First-principles data

1. hydroxylated α-Al₂O₃(0001) slab carrying 15.3 bridging OH groups per square nanometer of surface, C atom (in C2F3O2; bonded to 3 F and C) of the adsorbed product of the step OH* + CF3COOH → O2CCF3* + H2O, surface coverage 0.73 nm⁻²: r2SCAN+rVV10 (remark: the product may have lower forms) d_min(C–F) 1.33 Å, length of the longest carbon–fluorine bond 1.35 Å, r(C-C) 1.57 Å, z − z(top heavy atom of the adsorbate-free surface) 2.6 Å
2. clean Rh(111) surface, C atom (bonded to 3 F and C) of intact adsorbed CF3COOH, surface coverage 1.01 nm⁻²: r2SCAN+rVV10 d_min(C–F) 1.34 Å, length of the longest carbon–fluorine bond 1.35 Å, r(C-C) 1.54 Å, z − z(top heavy atom of the adsorbate-free surface) 3.1 Å